Simulation summary

short-circuited W(110)/Hf<sub>0.5</sub>Zr<sub>0.5</sub>O<sub>2</sub>(001)/W(110) capacitor with a polar Pca2_1 film, 8 cation planes thick, ordered alloy, bcc W strained to fit the film, abrupt single-domain model, polarization counted from cubic fluorite, with 1/2 O removed and 1/2 F added for each outermost cation at its top interface, polarized away from the top interface by PBEsol on r²SCAN+rVV10 geometries (remark: not checked against measurements) → ΔΦ<sub>Bn</sub> (top interface, vs. stoichiometric interface) -0.23 eV
Si-substituted ZrO<sub>2</sub> with the tetragonal P42/nmc structure and an Si cation fraction of 9.38%, stress-free, one quasi-random Zr29Si3O64 cell by HSE06 (remark: the same calculation in r2SCAN+rVV10 missed its lab check; the tetragonal cell is distorted, and is tetragonal only on average; the cell is held, and may deform if free) → average clamped static dielectric constant 34.7, lowest principal clamped static permittivity ε^S 19.1, intermediate principal static dielectric constant at constant strain 37.2, largest principal low-frequency dielectric constant, clamped (fixed strain) 47.8
reaction HBr + Ta(O)(OH)<sub>2</sub>(OTa(O)(OH)<sub>2</sub>) → Ta(O)Br(OH)<sub>2</sub> + Ta(O)(OH)<sub>3</sub> in aqueous solution, undissociated molecules at 1 mol/L in pure water, no explicit solvent by PBE0-D3(BJ)/SMD//B3LYP-D4 (remark: checked against only a few measurements) → G(products) − G(reactants) at 25 °C -13.5 kJ mol⁻¹
the gas-phase dissociative electron attachment e⁻ + Sn(allyl)Me3 → Sn(allyl)Me2⁻ + CH3 by PBE0-D3(BJ)//ωB97X-D3(BJ) (remark: not checked against measurements) → thermodynamic threshold (T = 0 K) 1.14 eV